Calculated properties

With r²SCAN, we obtain for a Ga atom (bonded to 4 O; 3.81 Å from the defect) at an O vacancy holding one H (charge +1; as H on metal; the missing O was bonded to 2 In and 1 Ga; nearest metals In at 1.8 Å, In at 2.0 Å, Ga at 2.8 Å, In at 3.6 Å and Ga at 3.7 Å) in a-In-Ga-O (cation ratio In:Ga = 1:1) (remark: not checked against measurements; a learned potential made the glass; includes a lasting rearrangement of the glass; without the cell's charged background, about 0.2 eV higher per unit of positive charge; with the core hole its sign may differ) an initial-state Ga 1s core-level binding energy shift relative to the Ga average in the defect-free film of -0.24 eV and an initial-state ΔBE(Ga 1s) vs. the same atom without the defect of -0.01 eV.
With r²SCAN, we obtain for a Ga atom (bonded to 4 O; 3.90 Å from the defect) at interstitial H (charge -1; as a hydroxyl; nearest metals Ga at 2.4 Å, Ga at 2.5 Å, In at 2.6 Å, Ga at 2.7 Å and In at 2.9 Å) in amorphous indium gallium zinc oxide with an atomic ratio of In:Ga:Zn = 1:4:1 (remark: not checked against measurements; a learned potential made the glass; metals trap two of the electrons, and in HSE06 such forms are almost never as stable as charge +1; includes a lasting rearrangement of the glass; without the cell's charged background, about 0.2 eV higher per unit of positive charge; with the core hole its sign may differ) an initial-state Ga 1s core-level binding energy shift relative to the Ga average in the defect-free film of -0.14 eV and an initial-state ΔBE(Ga 1s) vs. the same atom without the defect of 0.17 eV.
Calculations on a Ga atom (bonded to 4 O; 2.30 Å from the defect) at an O vacancy holding two H (charge +2; as one H on metal and a hydroxyl; the missing O was bonded to 2 In and 2 Zn; nearest metals Zn at 1.8 Å, In at 2.1 Å, In at 2.4 Å, Zn at 3.0 Å and Ga at 3.4 Å) in amorphous indium gallium zinc oxide with an atomic ratio of In:Ga:Zn = 1:1:2 with r²SCAN (remark: not checked against measurements; a learned potential made the glass; without the cell's charged background, about 0.2 eV higher per unit of positive charge; with the core hole its sign may differ) yield an initial-state Ga 1s core-level binding energy shift relative to the Ga average in the defect-free film of -0.09 eV and an initial-state ΔBE(Ga 1s) vs. the same atom without the defect of 0.37 eV.
Calculations on a Ga atom (bonded to 5 O; 3.87 Å from the defect) at interstitial H (charge -1; as H on metal; nearest metals In at 2.0 Å, Ga at 2.1 Å, In at 2.2 Å, Ga at 2.6 Å and Ga at 3.0 Å) in amorphous In-Ga-Zn oxide (In:Ga:Zn = 2:2:1) with r²SCAN (remark: not checked against measurements; a learned potential made the glass; usually not the lowest form at this charge; without the cell's charged background, about 0.2 eV higher per unit of positive charge; with the core hole its sign may differ) yield an initial-state Ga 1s core-level binding energy shift relative to the Ga average in the defect-free film of -0.28 eV and an initial-state ΔBE(Ga 1s) vs. the same atom without the defect of -0.17 eV.
Calculations on a Ga atom (bonded to 6 O; 3.53 Å from the defect) at interstitial H (charge -1; as H on metal; nearest metals Zn at 1.7 Å, Ga at 1.8 Å, In at 2.6 Å, Ga at 3.2 Å and Zn at 3.2 Å) in amorphous indium gallium zinc oxide with an atomic ratio of In:Ga:Zn = 3:1:2 with r²SCAN (remark: not checked against measurements; a learned potential made the glass; usually not the lowest form at this charge; without the cell's charged background, about 0.2 eV higher per unit of positive charge; with the core hole its sign may differ) yield an initial-state Ga 1s core-level binding energy shift relative to the Ga average in the defect-free film of -0.30 eV and an initial-state ΔBE(Ga 1s) vs. the same atom without the defect of -0.07 eV.
Calculations on a Ga atom (bonded to 5 O; 2.73 Å from the defect) at an O vacancy (charge 0; the missing O was bonded to 1 Ga and 2 Zn; nearest metals Ga at 1.5 Å, Zn at 1.7 Å, Zn at 1.9 Å, Ga at 2.7 Å and Ga at 2.7 Å) in InGaZnO4 quenched into the amorphous state at 270 K ps⁻¹ with r²SCAN (remark: not checked against measurements; a learned potential made the glass; includes a lasting rearrangement of the glass; with the core hole its sign may differ) yield an initial-state Ga 1s core-level binding energy shift relative to the Ga average in the defect-free film of -0.06 eV and an initial-state ΔBE(Ga 1s) vs. the same atom without the defect of 0.41 eV.
With r²SCAN, we obtain for a Ga atom (bonded to 4 O; 3.40 Å from the defect) at an O vacancy holding one H (charge +1; as H on metal; the missing O was bonded to 2 In and 2 Zn; nearest metals Zn at 1.8 Å, Zn at 2.0 Å, In at 2.3 Å, In at 2.6 Å and Ga at 3.4 Å) in amorphous In-Ga-Zn oxide (In:Ga:Zn = 2:1:1) (remark: not checked against measurements; a learned potential made the glass; without the cell's charged background, about 0.2 eV higher per unit of positive charge; with the core hole its sign may differ) an initial-state Ga 1s core-level binding energy shift relative to the Ga average in the defect-free film of -0.23 eV and an initial-state ΔBE(Ga 1s) vs. the same atom without the defect of 0.07 eV.
With r²SCAN, we obtain for a Ga atom (neighbours O at 1.81, 1.85, 1.86 and 1.86 Å; nearest metal Ga at 3.15 Å; 3.82 Å from the defect) at an O vacancy (charge +2; the missing O was bonded to 3 In and 1 Ga; nearest metals In at 2.4 Å, In at 2.4 Å, In at 2.7 Å, Ga at 3.0 Å and Ga at 3.5 Å) in amorphous In-Ga oxide (In:Ga = 3:1) (remark: not checked against measurements; a learned potential made the glass; includes a lasting rearrangement of the glass; without the cell's charged background, about 0.2 eV higher per unit of positive charge; with the core hole its sign may differ) an initial-state Ga 1s core-level binding energy shift relative to the Ga average in the defect-free film of -0.61 eV and an initial-state ΔBE(Ga 1s) vs. the same atom without the defect of -0.40 eV.
With r²SCAN, we obtain for a Ga atom (neighbours O at 1.80, 1.82 and 1.84 Å; H at 1.71 Å; nearest metal Zn at 2.89 Å; 1.71 Å from the defect) at an O vacancy holding one H (charge +1; as H on metal; the missing O was bonded to 1 Ga and 2 Zn; nearest metals Zn at 1.9 Å, Ga at 1.9 Å, Zn at 2.3 Å, Zn at 3.5 Å and In at 3.6 Å) in amorphous In-Ga-Zn oxide (In:Ga:Zn = 1:1:4) (remark: not checked against measurements; a learned potential made the glass; without the cell's charged background, about 0.2 eV higher per unit of positive charge; with the core hole its sign may differ) an initial-state Ga 1s core-level binding energy shift relative to the Ga average in the defect-free film of 0.24 eV and an initial-state ΔBE(Ga 1s) vs. the same atom without the defect of 0.77 eV.
With r²SCAN, we obtain for a Ga atom (bonded to 4 O; 3.66 Å from the defect) at an O vacancy holding two H (charge +2; as one H on metal and a hydroxyl; the missing O was bonded to 1 In and 3 Zn; nearest metals Zn at 1.7 Å, Zn at 2.2 Å, Zn at 2.2 Å, In at 2.5 Å and Zn at 3.0 Å) in amorphous indium gallium zinc oxide with an atomic ratio of In:Ga:Zn = 2:1:3 (remark: not checked against measurements; a learned potential made the glass; without the cell's charged background, about 0.2 eV higher per unit of positive charge; with the core hole its sign may differ) an initial-state Ga 1s core-level binding energy shift relative to the Ga average in the defect-free film of 0.24 eV and an initial-state ΔBE(Ga 1s) vs. the same atom without the defect of 0.04 eV.
With r²SCAN, we obtain for a Ga atom (neighbours O at 1.84, 1.88 and 1.93 Å; H at 1.56 Å; nearest metal Zn at 3.02 Å; 1.56 Å from the defect) at an O vacancy holding one H (charge -1; as H on metal; the missing O was bonded to 2 Ga and 2 Zn; nearest metals Ga at 1.8 Å, Ga at 2.2 Å, Zn at 2.4 Å, Zn at 2.6 Å and Zn at 2.9 Å) in amorphous indium gallium zinc oxide with an atomic ratio of In:Ga:Zn = 1:3:6 (remark: not checked against measurements; a learned potential made the glass; metals trap two of the electrons, and in HSE06 such forms are almost never as stable as charge +1; without the cell's charged background, about 0.2 eV higher per unit of positive charge; with the core hole its sign may differ) an initial-state Ga 1s core-level binding energy shift relative to the Ga average in the defect-free film of 0.36 eV and an initial-state ΔBE(Ga 1s) vs. the same atom without the defect of 0.14 eV.
With r²SCAN, we obtain for a Ga atom (neighbours O at 1.82, 1.83, 1.83 and 1.89 Å; nearest metal In at 3.00 Å) in amorphous indium gallium zinc oxide with an atomic ratio of In:Ga:Zn = 5:1:3 (no defects, quench #3) (remark: not checked against measurements; a learned potential made the glass) an initial-state Ga 1s core-level binding energy shift relative to the Ga average in the defect-free film of -0.28 eV.
With r²SCAN, we obtain for a Ga atom (bonded to 5 O; 3.22 Å from the defect) at an O vacancy holding two H (charge +2; as one H on metal and a hydroxyl; the missing O was bonded to 3 Ga; nearest metals Ga at 1.8 Å, Ga at 1.9 Å, Ga at 2.2 Å, Ga at 2.8 Å and Ga at 2.9 Å) in amorphous-phase Ga2O3 (remark: not checked against measurements; a learned potential made the glass; without the cell's charged background, about 0.2 eV higher per unit of positive charge; with the core hole its sign may differ) an initial-state Ga 1s core-level binding energy shift relative to the Ga average in the defect-free film of 0.47 eV and an initial-state ΔBE(Ga 1s) vs. the same atom without the defect of 0.27 eV.
Calculations on a Ga atom (bonded to 4 O; 3.32 Å from the defect) at an O vacancy holding one H (charge +1; as H on metal; the missing O was bonded to 2 Ga and 1 Zn; nearest metals Ga at 1.7 Å, Zn at 1.9 Å, Ga at 2.1 Å, Ga at 2.9 Å and In at 3.5 Å) in amorphous indium gallium zinc oxide with an atomic ratio of In:Ga:Zn = 1:3:2 with r²SCAN (remark: not checked against measurements; a learned potential made the glass; without the cell's charged background, about 0.2 eV higher per unit of positive charge; with the core hole its sign may differ) yield an initial-state Ga 1s core-level binding energy shift relative to the Ga average in the defect-free film of 0.15 eV and an initial-state ΔBE(Ga 1s) vs. the same atom without the defect of -0.10 eV.
With r²SCAN, we obtain for a Ga atom (bonded to 5 O; to 4 O without the defect; 3.24 Å from the defect) at an O vacancy (charge +2; the missing O was bonded to 3 Ga; nearest metals Ga at 2.0 Å, Ga at 2.2 Å, Ga at 2.3 Å, Ga at 3.2 Å and Ga at 3.9 Å) in a-In-Ga-O (cation ratio In:Ga = 1:5) (remark: not checked against measurements; a learned potential made the glass; without the cell's charged background, about 0.2 eV higher per unit of positive charge; with the core hole its sign may differ) an initial-state Ga 1s core-level binding energy shift relative to the Ga average in the defect-free film of 0.10 eV and an initial-state ΔBE(Ga 1s) vs. the same atom without the defect of -0.25 eV.
With r²SCAN, we obtain for a Ga atom (bonded to 4 O; 2.91 Å from the defect) at an O vacancy holding two H (charge 0; as two H on metals; the missing O was bonded to 2 In and 2 Zn; nearest metals Zn at 1.9 Å, In at 2.2 Å, Zn at 2.5 Å, In at 2.5 Å and Zn at 3.0 Å) in amorphous indium gallium zinc oxide with an atomic ratio of In:Ga:Zn = 3:1:1 (remark: not checked against measurements; a learned potential made the glass; with the core hole its sign may differ) an initial-state Ga 1s core-level binding energy shift relative to the Ga average in the defect-free film of 0.24 eV and an initial-state ΔBE(Ga 1s) vs. the same atom without the defect of 0.12 eV.
Calculations on a Ga atom (bonded to 4 O; 2.96 Å from the defect) at an O vacancy holding one H (charge +1; as H on metal; the missing O was bonded to 3 Ga; nearest metals Ga at 1.9 Å, Ga at 2.4 Å, Ga at 2.6 Å, Ga at 3.0 Å and Zn at 3.3 Å) in amorphous Ga-Zn oxide (Ga:Zn = 2:1) with r²SCAN (remark: not checked against measurements; a learned potential made the glass; includes a lasting rearrangement of the glass; without the cell's charged background, about 0.2 eV higher per unit of positive charge; with the core hole its sign may differ) yield an initial-state Ga 1s core-level binding energy shift relative to the Ga average in the defect-free film of -0.10 eV and an initial-state ΔBE(Ga 1s) vs. the same atom without the defect of -0.10 eV.
With r²SCAN, we obtain for a Ga atom (bonded to 5 O; 3.78 Å from the defect) at an O vacancy (charge +2; the missing O was bonded to 2 In and 1 Ga; nearest metals Ga at 2.1 Å, In at 2.4 Å, In at 2.7 Å, Ga at 3.0 Å and Ga at 3.4 Å) in a-In-Ga-O (cation ratio In:Ga = 1:2) (remark: not checked against measurements; a learned potential made the glass; without the cell's charged background, about 0.2 eV higher per unit of positive charge; with the core hole its sign may differ) an initial-state Ga 1s core-level binding energy shift relative to the Ga average in the defect-free film of 0.27 eV and an initial-state ΔBE(Ga 1s) vs. the same atom without the defect of 0.10 eV.
Calculations on a Ga atom (bonded to 4 O; 3.10 Å from the defect) at interstitial H (charge -1; as a hydroxyl; nearest metals Zn at 2.5 Å, In at 2.6 Å, Ga at 2.6 Å, Zn at 2.6 Å and Zn at 2.7 Å) in amorphous indium gallium zinc oxide with an atomic ratio of In:Ga:Zn = 2:1:2 with r²SCAN (remark: not checked against measurements; a learned potential made the glass; it may ionize in a larger cell; metals trap two of the electrons, and in HSE06 such forms are almost never as stable as charge +1; without the cell's charged background, about 0.2 eV higher per unit of positive charge; with the core hole its sign may differ) yield an initial-state Ga 1s core-level binding energy shift relative to the Ga average in the defect-free film of 0.00 eV and an initial-state ΔBE(Ga 1s) vs. the same atom without the defect of 0.02 eV.
Calculations on a Ga atom (bonded to 4 O; 3.30 Å from the defect) (the lower in shift of 2 such) at an O vacancy (charge 0; the missing O was bonded to 1 Ga and 3 Zn; nearest metals Zn at 1.5 Å, Ga at 1.7 Å, Zn at 1.8 Å, Zn at 2.5 Å and Ga at 3.3 Å) in a-Ga-Zn-O (cation ratio Ga:Zn = 1:1) with r²SCAN (remark: not checked against measurements; a learned potential made the glass; with the core hole its sign may differ) yield an initial-state Ga 1s core-level binding energy shift relative to the Ga average in the defect-free film of -0.40 eV and an initial-state ΔBE(Ga 1s) vs. the same atom without the defect of -0.09 eV.
Calculations on a Ga atom (bonded to 4 O; to 5 O without the defect; 3.26 Å from the defect) at interstitial H (charge +1; as a hydroxyl; nearest metals Ga at 2.6 Å, Zn at 2.6 Å, Ga at 2.6 Å, Ga at 2.9 Å and Ga at 3.3 Å) in amorphous indium gallium zinc oxide with an atomic ratio of In:Ga:Zn = 2:3:1 with r²SCAN (remark: not checked against measurements; a learned potential made the glass; without the cell's charged background, about 0.2 eV higher per unit of positive charge; with the core hole its sign may differ) yield an initial-state Ga 1s core-level binding energy shift relative to the Ga average in the defect-free film of 0.24 eV and an initial-state ΔBE(Ga 1s) vs. the same atom without the defect of 0.20 eV.
Calculations on a Ga atom (bonded to 4 O; 3.40 Å from the defect) at interstitial H (charge +1; as a hydroxyl; nearest metals Zn at 2.5 Å, Zn at 2.6 Å, In at 2.6 Å, In at 2.6 Å and In at 2.8 Å) in amorphous indium gallium zinc oxide with an atomic ratio of In:Ga:Zn = 5:1:6 with r²SCAN (remark: not checked against measurements; a learned potential made the glass; without the cell's charged background, about 0.2 eV higher per unit of positive charge; with the core hole its sign may differ) yield an initial-state Ga 1s core-level binding energy shift relative to the Ga average in the defect-free film of 0.20 eV and an initial-state ΔBE(Ga 1s) vs. the same atom without the defect of 0.00 eV.
With r²SCAN, we obtain for a Ga atom (neighbours O at 1.80, 1.85, 1.85 and 1.87 Å; nearest metal Ga at 2.93 Å; 3.14 Å from the defect) at interstitial H (charge +1; as a hydroxyl; nearest metals Zn at 2.3 Å, Ga at 2.4 Å, Ga at 2.8 Å, Zn at 3.0 Å and Zn at 3.1 Å) in a-Ga-Zn-O (cation ratio Ga:Zn = 1:2) (remark: not checked against measurements; a learned potential made the glass; includes a lasting rearrangement of the glass; without the cell's charged background, about 0.2 eV higher per unit of positive charge; with the core hole its sign may differ) an initial-state Ga 1s core-level binding energy shift relative to the Ga average in the defect-free film of -0.06 eV and an initial-state ΔBE(Ga 1s) vs. the same atom without the defect of 0.41 eV.
With r²SCAN, we obtain for a Ga atom (bonded to 4 O; 3.33 Å from the defect) at interstitial H (charge +1; as a hydroxyl; nearest metals Zn at 2.5 Å, In at 2.6 Å, In at 2.9 Å, In at 3.1 Å and Ga at 3.2 Å) in amorphous indium gallium zinc oxide with an atomic ratio of In:Ga:Zn = 4:2:3 (remark: not checked against measurements; a learned potential made the glass; without the cell's charged background, about 0.2 eV higher per unit of positive charge; with the core hole its sign may differ) an initial-state Ga 1s core-level binding energy shift relative to the Ga average in the defect-free film of 0.25 eV and an initial-state ΔBE(Ga 1s) vs. the same atom without the defect of 0.08 eV.